First-principles data

[OFR2] Bi2HfSb in Cmc21, orthorhombic (remark: doubtful: it includes the strain energy of another functional's geometry): ΔE_mix vs. Cmcm HfBi3 and Cmcm HfSb3 = -2.114 meV/atom